Simulation summary

[r2SCAN+rVV10] polar Pca2₁ HfO2 containing Er on 6.25% of cation sites together with compensating O-site vacancies on 1.56% of O sites, clamped to the polar phase's (111) plane at +2% biaxial strain, in its own lowest orientation, one quasi-random Hf30Er2O63 cell: CN_eff(Er) = 6.3, average length of bonds to Er = 2.262 Å, CN_eff(Hf) = 6.6, average length of bonds to Hf = 2.138 Å, CN_eff(O) = 3.4, average length of bonds to O = 2.143 Å
[ωB97M-V//PBE0-D3(BJ)] gas-phase reaction MoF4 + NH3 → MoF3(NH2) + HF (remark: not checked against measurements): Δ_rG (500 K, 1 bar) = 33 kJ/mol, Δ_rG (700 K, 1 bar) = 30 kJ/mol
[PBEsol on HSE06 geometries] amorphous Al2O3 film on amorphous In3GaZn2O8, O vacancy (charge +2; 1.2 Å into the amorphous Al2O3 from the interface; nearest its centre are Al at 2.2 Å, O at 2.2 Å and O at 2.6 Å) in a stack (remark: atoms' shifts narrowly missed their lab check; one small model of the interface; includes a wider rearrangement of the stack): defect-induced In 3d BE shift in the initial-state approximation (one atom, 3.4 Å from the defect center) = 0.01 eV, defect-induced O 1s BE shift in the initial-state approximation (one atom, 3.4 Å from the defect center) = 0.11 eV, defect-induced Al 2p BE shift in the initial-state approximation (one atom, 3.5 Å from the defect center) = 0.40 eV, defect-induced Ga 2p BE shift in the initial-state approximation (one atom, 3.6 Å from the defect center) = 0.30 eV, defect-induced Al 2p BE shift in the initial-state approximation (one atom, 3.7 Å from the defect center) = -0.09 eV
[r2SCAN+rVV10] α-In2Se3-type monolayer of Ga2SSe2 (S-Ga-Se-Ga-Se from the bottom), the polar form is the one with its fourfold metal below, in a form with sixfold metals and the middle anion centred (AbCaB), on its own relaxed lattice (remark: not checked against measurements): relative energy with respect to the polar structure = 363.27 meV per 5-atom cell